Calculated properties

Compound  Symmetry  System  Functional  Remark  Result
GeNO2  Pm  As substituting for Ge (site 2 of 2), 1 in 8  LDA  -  cell spin magnetic moment 1 μB; largest local magnetic moment (spin contribution) 0.256 μB
orthorhombic Ti3MoCo2Si3  Amm2, No. 38  niobium substitutional on titanium (Nb_Ti) (site 2 of 2), 1 of 12 replaced  HSE06  -  D(E) averaged from about 0.4 eV below to about 0.4 eV above E_F 0.356 states/eV per atom
hexagonal ordered YAs0.5Sb0.5  P6_3/mmc, No. 194  (11-20) facet, thickness t = 6.2 Å  HSEsol  doubtful: this k-mesh is coarse for a metal  E_vac − E_CBM 3.79 eV
Rb2PdCl3I  Amm2  -  r2SCAN+rVV10  -  V/N 33.5 Å³ per atom
Ti2Mo8Ge3Si3  P1  -  HSE12s  -  D(E) averaged from about 0.4 eV below to about 0.4 eV above E_F 0.446 states/eV per atom
tetragonal Ti4VFe5  P4/mmm, No. 123  -  PBEsol  -  bulk modulus 215 GPa
orthorhombic GaAl3N2Sb2  Cmm2, No. 35  selenium substitutional on antimony (Se_Sb), 1 of 8 replaced  MS-B86bl  doubtful: it includes the strain energy of another functional's geometry  ΔE_sub -0.77 eV
tetragonal Tl2MnBr2Cl4  I4/mmm, No. 139  -  r2SCAN  -  largest local magnetic moment (spin contribution) 3.034 μB; energy relative to the composition-weighted average of Tl2MnBr6 and Tl2MnCl6 in their Fm-3m forms 0.762 meV atom⁻¹